Simulation summary

As substituting for Si at the Σ13 (510)[001] symmetric tilt grain boundary in diamond-cubic Si, substituting for Si 1.7 Å from the boundary plane, charge +1, one solute atom per 1.51 nm² by r2SCAN meta-GGA (remark: not checked against measurements; no finite-size charge correction) → segregation energy relative to a substitutional site in bulk Si (negative = favorable segregation) -0.07 eV